rhombohedral As3 B1 In6 P4 [R3m, no. 160] by PET-OMat-S (machine-learned potential) → formation energy -0.1 eV/atom
hexagonal C2 Se1 Sn1 V4 [P-6m2, no. 187] by PET-MAD-S 1.6 (machine-learned potential) → shear modulus (Hill average) 89.99 GPa, Young's modulus (Hill average) 225.6 GPa, elastic constant C11 267.4 GPa, elastic constant C12 103.4 GPa, elastic constant C13 82.31 GPa, elastic constant C33 303.8 GPa